Computed values

| Formula | Space group | Functional | Reflectance (450 nm) [%] | Reflectance (550 nm) [%] | Reflectance (633 nm) [%] | Reflectance (650 nm) [%] |
|---|---|---|---|---|---|---|
| YZrGa | No. 129 | r2SCAN meta-GGA | 45 | 50 | 54 | 55 |